[hybrid DFT (HSE06)] melt-quenched amorphous Ge₃₃.₃₃O₆₆.₆₇, Agᵢ (remark: this method failed its lab check; a learned potential made the glass): σ[ε(+2/+1)] over sites, level referenced to the VBM = 0.21 eV, σ[ε(+1/0)] over sites, level referenced to the VBM = 0.18 eV, σ[ε(0/-1)] over sites, level referenced to the VBM = 0.54 eV, σ[ε(+1/-1)] over sites, level referenced to the VBM = 0.28 eV
[hybrid DFT (HSE06)] amorphous MgAl2O4, O vacancy (remark: this method failed its lab check; a learned potential made the glass; often metastable): σ[ε(0/-1)] over sites, level referenced to the VBM = 0.44 eV, σ[ε(-1/-2)] over sites, level referenced to the VBM = 0.50 eV
[hybrid DFT (HSE06)] amorphous Hf2Si2O5N2, Al on Si's site (remark: this method failed its lab check in oxides; a learned potential made the glass; the carrier often lies away from the defect): σ[ε(0/-1)] over sites, level referenced to the VBM = 0.23 eV
[hybrid DFT (HSE06)] melt-quenched amorphous Zr₁₆.₆₇Si₁₆.₆₇O₆₆.₆₇, Nᵢ (remark: this method failed its lab check; a learned potential made the glass): σ[ε(+1/0)] over sites, level referenced to the VBM = 0.53 eV, σ[ε(0/-1)] over sites, level referenced to the VBM = 0.30 eV, σ[ε(-1/-2)] over sites, level referenced to the VBM = 0.31 eV, σ[ε(-2/-3)] over sites, level referenced to the VBM = 0.32 eV, σ[ε(+1/-1)] over sites, level referenced to the VBM = 0.17 eV, σ[ε(-1/-3)] over sites, level referenced to the VBM = 0.28 eV
[hybrid DFT (HSE06)] melt-quenched amorphous Al₂₅Si₁₂.₅O₆₂.₅, H_O (remark: this method failed its lab check; a learned potential made the glass; HSE06 spreads holes too much in silica): σ[ε(+1/0)] over sites, level referenced to the VBM = 0.35 eV, σ[ε(0/-1)] over sites, level referenced to the VBM = 0.41 eV
[hybrid DFT (HSE06)] amorphous La2Hf2O7, holes trapped by the film itself (remark: this method failed its lab check; a learned potential made the glass): σ[ε(+2/+1)] over sites, level referenced to the VBM = 0.13 eV, σ[ε(+1/0)] over sites, level referenced to the VBM = 0.09 eV, σ[ε(+2/0)] over sites, level referenced to the VBM = 0.09 eV
[hybrid DFT (HSE06)] melt-quenched amorphous Si₃₃.₃₃O₆₆.₆₇, Br_O (remark: this method failed its lab check; a learned potential made the glass; HSE06 spreads holes too much in silica; the carrier often lies away from the defect): σ[ε(+1/0)] over sites, level referenced to the VBM = 0.24 eV, σ[ε(0/-1)] over sites, level referenced to the VBM = 0.74 eV, σ[ε(+1/-1)] over sites, level referenced to the VBM = 0.39 eV
[hybrid DFT (HSE06)] melt-quenched amorphous Te₃₃.₃₃O₆₆.₆₇, Naᵢ (remark: this method failed its lab check; a learned potential made the glass; the carrier often lies away from the defect): σ[ε(+1/0)] over sites, level referenced to the VBM = 0.11 eV